First-principles data

When InAlBP₃ (Cm) is calculated with GGA-PBEsol, the volume is 18 Å³/atom.
We ran DFT-LDA on GeHgSe₂ (R3m) and found that its volume is 25 Å³/atom.